DFT results

At the r2SCAN level, Ti at the Σ5 (210)[001] symmetric tilt grain boundary in fcc Ir (substituting for Ir, 1.21 solute atoms per nm²) shows a minimum Ti-Ir internuclear distance of 2.58 Å, a Bader charge of the Ti solute of 1.62 e and an expansion normal to the boundary relative to the clean boundary of 0.00 Å.